First-principles data

MgCo3O(PO4)3 (space group P-1) | HSE | sizes of the largest moments within atomic spheres (Co) 3.05 μB | sizes of the largest moments within atomic spheres (O) 0.20 μB
PdMg$_4$ (space group I4$_1$/a) | r²SCAN | permittivity at 633 nm (ε1) -24 | permittivity at 633 nm (ε2) 10
ReRb$_2$O$_4$ (space group C2/m) | r²SCAN | net moment 0.00 μB/atom
InCoCsF$_6$ (space group Imma) | HSE | sizes of the largest moments within atomic spheres (Co) 2.63 μB
C$_{30}$H$_{32}$N$_2$ (space group P$\bar{1}$) | r²SCAN+rVV10 | field gradient Vzz (N) -11.4 ×10²¹ V/m² | field gradient's asymmetry (N) 0.01 | quadrupole coupling size (N) 5.65 MHz | highest NQR line (N) 4.26 MHz
AuZrHf (space group P4/mmm) | r²SCAN | bulk modulus 135 GPa
CoMgSi (space group Pnma) | r²SCAN (remark: metallic, and in good metals electrons carry most of the heat) | bulk over shear modulus 1.95 | longitudinal sound speed 6.93 km/s | transverse sound speed 3.82 km/s | mean sound speed 4.26 km/s | Debye temperature 530 K | minimum lattice thermal conductivity 1.4 W/(m K)
Y2CoPd (space group P4/mmm) | r²SCAN | states at the Fermi level 0.45 per eV per atom
Au5In2Ge (space group P1) | r²SCAN | electrons per atom (filled shells, Au 5d) 9.7 | band centre from the Fermi level (filled shells, Au 5d) -4.68 eV | electrons per atom (filled shells, In 5s) 1.4 | band centre from the Fermi level (filled shells, In 5s) -5.31 eV | electrons per atom (filled shells, In 5p) 2.0 | band centre from the Fermi level (filled shells, In 5p) -3.96 eV
Bi$_2$Ba$_6$IBr$_3$ (space group C2/m) | r²SCAN+rVV10 | quadrupole coupling size (I) 96.0 MHz | highest NQR line (I) 26.6 MHz
AlFe$_8$V$_3$ (space group P3m1) | r²SCAN | volume 12.7 Å³/atom
Al$_2$SrAs$_2$O$_7$ (space group R32) | r²SCAN | electron density of states mass 4.6 m_e | effective density of conduction states at 300 K 2.5e+20 per cm³ | distance to the next conduction band 0.80 eV | hole mass 8.6 m_e | hole density of states mass 19 m_e | effective density of valence states at 300 K 2e+21 per cm³
TiBaF$_6$ (space group R$\bar{3}$m) | GW (G0W0 from r²SCAN) | quasiparticle weight at valence top 0.77 | quasiparticle weight at conduction bottom 0.77
Li$_2$ZnC$_2$O$_6$ (space group R$\bar{3}$) | r²SCAN | field gradient Vzz (Li) 0.059 ×10²¹ V/m² | field gradient's asymmetry (Li) 0.00 | quadrupole coupling size (Li) 0.057 MHz | highest NQR line (Li) 0.028 MHz | field gradient Vzz (Zn) -1.46 ×10²¹ V/m² | field gradient's asymmetry (Zn) 0.00
PdRh$_3$La$_2$Si$_4$ (space group P$\bar{4}$m2) | r²SCAN | electrons per atom (filled shells, Pd 4d) 9.2 | band centre from the Fermi level (filled shells, Pd 4d) -4.02 eV | electrons per atom (filled shells, Si 3p) 2.7 | band centre from the Fermi level (filled shells, Si 3p) -3.41 eV
IrK$_3$O$_3$ (space group P6$_3$/mmc) | r²SCAN | r2SCAN gap without the coupling 1.32 eV
CaNi6Cu6 (space group Immm) | r²SCAN | resistivity times mean free path along worst axis 16.3 ×10⁻¹⁶ Ω m²
WTa (space group P4/nmm) | r²SCAN | resistivity times mean free path along worst axis 7.89 ×10⁻¹⁶ Ω m²
Y4AlSe2 (space group Cmcm) | r²SCAN+rVV10 | permittivity at 633 nm (ε1) 1.5 | permittivity at 633 nm (ε2) 13
Ni$_{21}$Hf$_8$ (space group P$\bar{1}$) | r²SCAN | nearest neighbours (Ni–Ni) 2.35 Å | nearest neighbours (Hf–Ni) 2.56 Å
AcYRb$_2$Se$_4$ (space group P2/m) | r²SCAN+rVV10 | volume 33.1 Å³/atom
K2YbBe2F8 (space group R-3m) | r²SCAN shifted to the HSE06 gap | refractive index at 589 nm (across c) 1.44 | refractive index at 589 nm (along c) 1.45
ZnIrNiTa (space group I$\bar{4}$m2) | r²SCAN | bulk modulus 240 GPa
La4Pd (space group I4/m) | r²SCAN | electrons per atom (filled shells, La 5d) 2.2 | band centre from the Fermi level (filled shells, La 5d) -1.18 eV | electrons per atom (filled shells, La 4f) 0.1 | band centre from the Fermi level (filled shells, La 4f) -1.10 eV | electrons per atom (filled shells, Pd 4d) 9.2 | band centre from the Fermi level (filled shells, Pd 4d) -3.29 eV
IrFeCl$_6$ (space group P$\bar{3}$1c) | r²SCAN+U+rVV10 | energy of formation -0.88 eV/atom
NaLi5F6 (space group C2/m) | r²SCAN | distance to the next valence band 0.00 eV
Ir$_2$RhMo (space group Ama2) | r²SCAN | mean Bader basin volume (Mo) 11.8 Å³ | mean Bader basin volume (Rh) 13.9 Å³ | mean Bader basin volume (Ir) 15.6 Å³
C$_3$H$_{10}$HgI$_3$N (space group P2$_1$/c) | r²SCAN+rVV10 shifted to the HSE06 gap | refractive index at long wavelengths 1.92 | electronic permittivity 3.68 | refractive index at 589 nm 2.02 | birefringence at long wavelengths 0.151 | birefringence at 589 nm 0.212 | Abbe number 10
Al$_5$Ni$_3$Zr$_2$ (space group Cmc2$_1$) | r²SCAN | mean Bader basin volume (Zr) 14.6 Å³ | mean Bader basin volume (Ni) 24.5 Å³ | mean Bader basin volume (Al) 9.6 Å³
Ba4Pt3O9 (space group P1) | r²SCAN | nearest neighbours (Pt–O) 1.97 Å | nearest neighbours (Ba–O) 2.58 Å
LaMoN3 (space group Pm) | HSE | calculated least direct gap 1.85 eV | calculated band gap with spin-orbit coupling 0.96 eV
Sc4PdZnAl2 (space group R-3m) | r²SCAN | states at the Fermi level 0.47 per eV per atom